Compound & Space group & System & Method & Result & measured \\
\hline
wolframite-type InVO4 & P2/c & -1.5% biaxial strain in the (100) plane & HSE12s & calculated smallest direct gap 3.435 eV & - \\
AgIn$_2$PS$_2$ & I$\bar{4}$m2, no. 119 & - & DFT-HSE06 & calculated smallest direct gap 1.199 eV & - \\
CsBC & P6$_3$/mmc, no. 194 & - & r²SCAN+D3(BJ) & calculated smallest direct gap 0.489 eV & - \\
InGaMgO$_4$ & R3m, no. 160 & - & DFT-r2SCAN & calculated smallest direct gap 2.854 eV & - \\
bismuth telluride & P2$_1$/m, no. 11 & - & PBEsol+D3 & calculated smallest direct gap 0.890 eV & Bi2Te3 (R-3m): smallest direct gap = 0.18 eV \\
Cu2ZnBr4 & P-42m & - & HISS & calculated smallest direct gap 3.462 eV; hole mass (harmonic mean over directions) 0.961 m_e; shear modulus (Hill average) 11.14 GPa; Young's modulus (Hill average) 28.89 GPa; elastic constant C11 32.21 GPa; elastic constant C12 16.75 GPa & - \\
MgBeSi2As4 & I-4 & - & HISS & calculated smallest direct gap 2.059 eV; hole mass (harmonic mean over directions) 0.276 m_e & - \\
CsYBiH & P3m1, no. 156 & - & DFT-HSE06 & calculated smallest direct gap 2.499 eV & - \\
Pb$_4$Cd$_2$SnTe$_7$ & R3m, no. 160 & - & HISS & calculated smallest direct gap 1.045 eV & - \\
Cs$_2$CaMgSb$_2$ & P$\bar{4}$m2, no. 115 & using the Cs$_2$CaMgBi$_2$ cell parameters & r²SCAN0 & calculated smallest direct gap 2.559 eV & - \\
InGa$_4$PAs$_4$ & R3m, no. 160 & 1 GPa & DFT-HSE06 & calculated smallest direct gap 0.992 eV & - \\
barium hexafluorosilicate & R$\bar{3}$m, no. 166 & - & vdW-DF3-opt1 & calculated smallest direct gap 7.573 eV & - \\
BaAcGaO$_4$ & I4mm, no. 107 & - & HISS+SOC & calculated smallest direct gap 5.147 eV & - \\
Zn3Hg3Se2S4 & Cm & - & DFT-HSE06 & calculated smallest direct gap 1.333 eV & - \\
K$_2$CdZnP$_2$ & P$\bar{6}$m2, no. 187 & - & N12-SX & calculated smallest direct gap 1.056 eV & - \\
α-CF4 & C2/c & at 1 GPa & HSE06+D3 & calculated smallest direct gap 12.15 eV & - \\